Task: estimate the r2SCAN+rVV10 result for the rubidium cerium silver selenide RbCe2AgSe4 in Cmcm.
Answer: hull distance 0.0 meV atom⁻¹, atomisation energy per atom 4.68 eV/atom and theoretical density 5.56 g/cm^3

Q: What does HSE06 give for CdCl2-type manganese chloride?
A: The calculated band gap is 4.7 eV.

Q: What does r2SCAN+U give for FeMgTeO6 in P312?
A: The net spin moment is 0.0 μB per atom.

Q: What does r2SCAN give for CuPdPtSe4 in Imma?
A: The electron occupation of the 4p subshell per selenium atom is 4.4 and the barycentre of the filled part of the Se 4p band referenced to the Fermi energy is -4.09 eV.

Q: What does r2SCAN+rVV10 shifted to the HSE06 gap give for PaBr2Cl2 in Cmmm?
A: The refractive index n along [100] at λ = 589 nm is 1.81, the refractive index for 589 nm light polarised parallel to the b-axis is 1.90 and the refractive index for 589 nm light polarised parallel to the c-axis is 2.09.

Task: estimate the r2SCAN shifted to the HSE06 gap+SOC result for the cesium lead scandium fluoride CsPbScF6 in P312.
Answer: refractive index for 589 nm light polarised normal to the c axis 1.55 and refractive index for 589 nm light polarised parallel to the c-axis 1.51

Task: estimate the r2SCAN+U result for AgCu4As3O12 in C2/c.
Answer: electron occupation of the 4p subshell per arsenic atom 1.2, barycentre of the filled part of the As 4p band referenced to the valence band edge E_v -5.70 eV, electron occupation of the 2p subshell per oxygen atom 5.0 and barycentre of the filled part of the O 2p band referenced to the valence band edge E_v -3.59 eV

Task: estimate the HSE06 result for the rubidium calcium cobalt hydride RbCaCoH6 in F-43m.
Answer: calculated lowest direct bandgap 4.30 eV and bandgap calculated with spin–orbit coupling (SOC) 4.22 eV

Task: estimate the r2SCAN+rVV10 result for the barium arsenide Ba4As3 in I-43d.
Answer: electron occupation of the 5p subshell per barium atom 6.0, barycentre of the filled part of the Ba 5p band referenced to the Fermi energy -12.87 eV, electron occupation of the 4s subshell per arsenic atom 1.8, barycentre of the filled part of the As 4s band referenced to the Fermi energy -8.77 eV, electron occupation of the 4p subshell per arsenic atom 4.8 and barycentre of the filled part of the As 4p band referenced to the Fermi energy -0.74 eV

Q: What does r2SCAN give for the platinum indium silicide Pt5InSi in P4/mmm?
A: The Pt 5d partial density of states at the Fermi level per eV per Pt atom is 0.43, the In 5s partial density of states at the Fermi level per eV per In atom is 0.13, the In 5p partial density of states at the Fermi level per eV per In atom is 0.12 and the Si 3p partial density of states at the Fermi level per eV per Si atom is 0.23.

Q: What does r2SCAN give for Ra3IrC3N3 in P63/m?
A: The magnitude of C_Q(N) is 1.63 MHz and the N NQR frequency ν_NQR (highest line) is 1.59 MHz.

Task: estimate the r2SCAN result for the lanthanum chromium silicide La2Cr3Si4 in P21/c.
Answer: heat of formation -0.4 eV/atom